Computed values

We ran LDA on MoSn2S2Se4 (P3m1, trigonal) (at 3 GPa) and found that its density of states within about 0.2 eV of the Fermi level is 0.188 states/eV per atom.
When USiS (P4/nmm) (+1.6% biaxial strain in the (001) plane) is calculated with PBEsol, the density of states within about 0.2 eV of the Fermi level is 1.601 states/eV per atom, the spin polarisation near the Fermi level is 69.21 %, the largest spin moment on one atom is 1.442 μB, the energy relative to the unstrained cell is 9.960 meV/atom and the mean in-plane stress, positive in tension is 5.156 GPa.
When Cd2PtSSe2 (P-3m1, trigonal) is calculated with HSE06, the density of states within about 0.2 eV of the Fermi level is 0.248 states/eV per atom.
We ran GFN1-xTB (tight binding) on SnSi8C (R3m, rhombohedral) (at 9 GPa) and found that its density of states within about 0.2 eV of the Fermi level is 0.246 states/eV per atom.
We ran MS2 on Ir (+3% biaxial strain in the (110) plane, other dimensions held) and found that its density of states within about 0.2 eV of the Fermi level is 0.978 states/eV per atom, its mean Fermi velocity is 7.374 10⁵ m/s, its energy relative to the unstrained cell is 69.21 meV/atom and its mean in-plane stress, positive in tension is 24.59 GPa.
We ran PBEsol on VRu4Ge3 (I4/mmm, tetragonal) and found that its density of states within about 0.2 eV of the Fermi level is 0.499 states/eV per atom, its spin polarisation near the Fermi level is 73.09 %, its largest spin moment on one atom is 0.776 μB, its magnetocrystalline anisotropy (positive for an easy axis) is 0.001 meV/atom, its magnetocrystalline anisotropy per volume (positive for an easy axis) is 0.017 MJ/m³ and its orbital moment of the most magnetic element is -0.001 μB.
We ran r²SCAN on BaMn2PSb (I4mm, tetragonal) (on the lattice of BaMn2PAs) and found that its density of states within about 0.2 eV of the Fermi level is 0.507 states/eV per atom, its spin polarisation near the Fermi level is -16.10 % and its largest spin moment on one atom is 2.173 μB.
We ran TM on BaPd2Si (P63/mmc) and found that its density of states within about 0.2 eV of the Fermi level is 0.639 states/eV per atom.
Measurements on unstrained MnGaGe (Cu2Sb type, P4/nmm) find an ordered moment of 1.66 μB (for Mn, M(I) site). We ran PBEsol on MnGaGe (P4/nmm, tetragonal) (+2% biaxial strain in the (001) plane) and found that its density of states within about 0.2 eV of the Fermi level is 0.712 states/eV per atom, its spin polarisation near the Fermi level is -60.34 %, its largest spin moment on one atom is 1.678 μB and its mean in-plane stress, positive in tension is 4.800 GPa.
When MgFeRh4Al2 (P4/mmm, tetragonal) is calculated with r²SCAN+rVV10, the density of states within about 0.2 eV of the Fermi level is 0.172 states/eV per atom, the spin polarisation near the Fermi level is 3.03 % and the largest spin moment on one atom is 3.434 μB.
When Zr2MoGe2 (P4/mbm, tetragonal) (on the lattice of Zr2MoSi2) is calculated with PBEsol, the density of states within about 0.2 eV of the Fermi level is 0.321 states/eV per atom.
When Sr2Au6Ge (Fm-3m) is calculated with PBEsol, the density of states within about 0.2 eV of the Fermi level is 0.324 states/eV per atom.